DFT results

[r²SCAN] PbGe5 (space group #186): heat of formation = 0.2 eV atom⁻¹